DFT results

## BaIrGa2 (R-3m, No. 166), (11-20) surface plane, 4.3 Å film
vdW-DF3-opt1 results
density of states within about 0.2 eV of the Fermi energy: 0.682 states/eV per atom

## IrRhNi2Al4, (11-20) film, about 8 Å thick ({110} on the underlying cubic axes), with Ga for the outermost Al
HSE results
density of states within about 0.2 eV of the Fermi energy: 0.276 states/eV per atom

## Pd2AuBi (Fm-3m, No. 225), (110) surface plane, 7.0 Å film
SCAN+rVV10 results
density of states within about 0.2 eV of the Fermi energy: 0.417 states/eV per atom

## Ba3SrCa2 (P4/mmm, No. 123)
GGA-PBEsol results
density of states within about 0.2 eV of the Fermi energy: 1.592 states/eV per atom
Voigt–Reuss–Hill shear modulus: 5.74 GPa
Hill Young's modulus E_H: 14.79 GPa
C11: 14.36 GPa
C12: 10.45 GPa
C13: 10.53 GPa

## Ir2CoZn, (110) film, about 8 Å thick, with Ru for the outermost Co
LDA results
density of states within about 0.2 eV of the Fermi energy: 1.323 states/eV per atom
spin polarisation in the vicinity of the Fermi level: -9.17 %
maximum local spin moment: 0.840 Bohr magnetons

## YNiCuSi2 (I-4m2, No. 119), (100) surface plane, 9.8 Å film
r2SCAN+rVV10 results
density of states within about 0.2 eV of the Fermi energy: 0.549 states/eV per atom

## Pd3AuSn (C2/c, No. 15), (001) surface plane, 4.6 Å film
r²SCAN results
density of states within about 0.2 eV of the Fermi energy: 0.358 states/eV per atom

## TiPtAu (I4mm, No. 107), (110) surface plane, 7.1 Å film
HISS+SOC results
density of states within about 0.2 eV of the Fermi energy: 0.490 states/eV per atom

## LaSc2Ga4 (Immm), (100) surface, 6.1 Å film
GGA-PBEsol results
density of states within about 0.2 eV of the Fermi energy: 0.951 states/eV per atom

## La3Cu (P4/mmm, No. 123)
GGA-PBEsol results
density of states within about 0.2 eV of the Fermi energy: 1.296 states/eV per atom
average Fermi velocity: 3.249 10⁵ m/s
Voigt–Reuss–Hill shear modulus: 21.39 GPa
Hill Young's modulus E_H: 52.78 GPa
C11: 69.39 GPa
C12: 15.80 GPa

## TiTa2NbC4 (I-4m2, No. 119), (100) surface plane, 8.8 Å film
rev-vdW-DF2 results
density of states within about 0.2 eV of the Fermi energy: 0.278 states/eV per atom

## Ge3Te4 (C2/m, No. 12), (010) surface plane, 9.9 Å film
r²SCAN results
density of states within about 0.2 eV of the Fermi energy: 0.257 states/eV per atom

## Ti4AgAl5 (P4/mmm)
GGA-PBEsol results
density of states within about 0.2 eV of the Fermi energy: 0.744 states/eV per atom
Voigt–Reuss–Hill shear modulus: 61.04 GPa
Hill Young's modulus E_H: 156.4 GPa
C11: 207.4 GPa
C12: 53.44 GPa
C13: 98.41 GPa

## TaWCo4 (P-3m1, No. 164), (10-10) surface plane, 12.1 Å film
EV93 results
density of states within about 0.2 eV of the Fermi energy: 1.394 states/eV per atom

## Sr2P (R-3m), (11-20) surface, 11.1 Å film
vdW-DF3-opt1 results
density of states within about 0.2 eV of the Fermi energy: 0.410 states/eV per atom

## TiPtCuAl (F-43m), (110) surface, 4.3 Å film
r²SCAN results
density of states within about 0.2 eV of the Fermi energy: 0.736 states/eV per atom